O vacancy with added 2 H near the interface of nitrided SiO2 on the polar faces of 4H-SiC, 0.9 Å into the amorphous SiO2 from interface 1, the Si face, (0001), of 4H-SiC against nitrided SiO2
functional: HISS
remark: one site in one model; the same calculation in HSE06 missed its lab check
E(+2/0) − EV in terms of the 4H-SiC valence band edge: 0.95 eV